Computed values

## the reaction Hf(NH2)* → Hf* + NH2* on Hf/N-terminated HfN(100)
rev-vdW-DF2 results
remark: the program warned about an electronic state
length of the breaking Hf-N bond in the transition state: 3.10 Å
abs(ν_imag) at the TS, rigid slab: 194 cm⁻¹
net Bader charge on the adsorbate in the activated complex: -0.34 e
zero-point energy contribution to the forward activation barrier: -0.01 eV